Calculated properties

Within HSE06 ΔSCF on r2SCAN+rVV10 geometries, an O atom (in C3H9O4Si; bonded to O and Si) of the adsorbed product of the step O-SiMe2(OMe)* + O3 → O-SiMe(OMe)(OOOMe)* (earlier: SiMe2(OMe)2 binds at O-H and loses OMe as MeOH) on hydroxylated α-cristobalite SiO2(101) (single silanols, 4.9 OH/nm²) (coverage 0.61 per nm²) (remark: its lab check passed, but had no case like this; the product may have lower forms; less sure, as electrons probably drifted into a level that the hole pulls down) is found to have an O 1s core-level binding energy (CLBE, from the surface's pre-adsorption vacuum level, aligned to one measured peak) of 539.02 eV and an O 1s BE shift from the substrate signal of 1.07 eV.
Within PBEsol ΔSCF on r2SCAN+rVV10 geometries, a surface O atom (bonded to 2 Hf, and to Si of the adsorbate; 0.1 Å above the adsorbate-free surface's top heavy atom) beside reacted SiMe3F (split into C3H9Si (on O) and F (on Hf)) on clean m-HfO2(-111) (coverage 0.76 per nm²) (remark: its lab check passed, but had no case like this; other products may be lower) is found to have an O 1s core-level binding energy (CLBE, from the surface's pre-adsorption vacuum level, aligned to one measured peak) of 536.39 eV and an O 1s BE shift from the substrate signal of 0.74 eV.
A surface O atom (bonded to 2 H and Al; donating 2 H bonds to O; 0.3 Å below the adsorbate-free surface's top heavy atom) beside intact adsorbed acetylacetone (enol) on hydroxylated α-Al2O3(0001), with 5.1 terminal OH and 5.1 bridging OH per nm² (coverage 0.73 per nm²) was studied in HSE06 ΔSCF on r2SCAN+rVV10 geometries (remark: a bond of the surface opens), where its O 1s core-level binding energy (CLBE, from the surface's pre-adsorption vacuum level, aligned to one measured peak) equals 539.25 eV and its O 1s BE shift from the substrate signal equals 2.76 eV.
A surface O atom (bonded to H and 2 Zr; donating an H bond to O; 0.1 Å above the adsorbate-free surface's top heavy atom) beside reacted EtOH (split into C2H5O (on Zr) and H (on O)) on clean m-ZrO2(001) (coverage 0.93 per nm²) was studied in r2SCAN ΔSCF on r2SCAN+rVV10 geometries (remark: its lab check passed, but had no case like this; the surface is metastable, as it has a lower form; other products may be lower), where its O 1s core-level binding energy (CLBE, from the surface's pre-adsorption vacuum level, aligned to one measured peak) equals 537.08 eV, its O 1s BE shift from the substrate signal equals 1.40 eV, its initial-state contribution to the O 1s core-level shift relative to the substrate peak equals 0.36 eV and its final-state term of ΔE_B(O 1s) relative to the substrate peak equals 1.04 eV.
A surface O atom (bonded to 3 Zn, and to Al of the adsorbate; 0.1 Å above the adsorbate-free surface's top heavy atom; one of 2 alike) beside the adsorbed product of the step AlMe3 → AlMe2* + Me* on pristine (10-10)-oriented slab of wurtzite-phase ZnO (coverage 0.75 per nm²) was studied in HSE06 ΔSCF on r2SCAN+rVV10 geometries (remark: its lab check passed, but had no case like this; the product may have lower forms), where its O 1s core-level binding energy (CLBE, from the surface's pre-adsorption vacuum level, aligned to one measured peak) equals 535.34 eV and its O 1s BE shift from the substrate signal equals -0.03 eV.